DFT results

PuHI in No. 129; r²SCAN+rVV10; nearest neighbours (Pu–H) 2.36 Å; nearest neighbours (H–I) 3.25 Å